According to harmonic transition-state theory on RPBE//rev-vdW-DF2, CH2N(a) → CH2(a) + N(a) on the Ni(111) facet has a base-10 logarithm of the forward reaction rate constant in s⁻¹ at 200 °C of -2.4, a base-10 logarithm of the forward reaction rate constant in s⁻¹ at 300 °C of 0.3, a base-10 logarithm of the forward reaction rate constant in s⁻¹ at 400 °C of 2.2 and a log10 of the reverse rate constant in s⁻¹ at 300 °C, per site at unit coverages of 3.2.
At the CCSD(T)//ωB97X-D3(BJ) level, gaseous SeHI (name: hydridoiodoselenium) (remark: not checked against measurements; probably a little low, as the bonds to iodine come out too short) shows a vertical electron affinity EA_v of 0.74 eV and an anion VDE of 2.54 eV.
According to DD-RSH-CAM, the point defect Mo_Ga in CuAu-ordered Ga0.5Al0.5As (chemically ordered alloy) has a d_NN(Mo–As) at q = +1 of 2.46 Å, an off-center displacement of Mo (charge state +1) of 0.04 Å, a d_NN(Mo–As) at q = 0 of 2.50 Å, an off-center displacement of Mo (charge state 0) of 0.03 Å, a d_NN(Mo–As) at q = -1 of 2.53 Å and an off-center displacement of Mo (charge state -1) of 0.02 Å.
According to r2SCAN+rVV10, an inhibitor layer of butylamine (bound by BuNH2 → C4H11N*) on amorphous Si3N4 with 4.3 NH2 and 4.3 NH per nm² (1.16 nm² cell) (remark: this method missed its lab check on layers' densities and losses; another form might fill its gaps; one patch of a glass that a learned potential made; sensitive to the site; the slab has a lower form) has a θ_sat, until sites run out or further molecules gain over 0.5 eV less than the first of 1.7 molecules per nm².